| Compound | Symmetry | Theory | Hole effective mass along [001] [m_e] | b-axis hole effective mass [m_e] | m_h* along a [m_e] |
|---|---|---|---|---|---|
| Rb4P21I | Cmcm | r2SCAN+rVV10 | 1.5 | 2.5 | 4.4 |